DFT results

Within HSE06-D3(BJ) on r²SCAN+rVV10 geometries, a bilayer of α-In2Se3-type In2S3 (fourfold side down) on α-In2Se3-type In2S3 (fourfold side up) midway between AcBbA BcCaB and AcBbA CaAbC stacking (at -4% biaxial strain, sites lettered from the bottom, anions in capitals) (remark: not checked against measurements; a layer's own planes slip at some shifts, so it may keep its form only by symmetry; sensitive to the layer spacing, which this method didn't relax) is found to have a ΔE relative to AcBbA BcCaB stacking of 21.78 meV per unit cell.

Within LDA, a bilayer of α-In2Se3-type Al2Te3 (fourfold side down) on α-In2Se3-type Al2Te3 (fourfold side up) midway between AcBbA BcCaB and AcBbA CaAbC stacking (sites lettered from the bottom, anions in capitals) (remark: not checked against measurements) is found to have a ΔE relative to AcBbA BcCaB stacking of 19.70 meV per unit cell and an interlayer distance between facing atomic planes of 3.527 Å.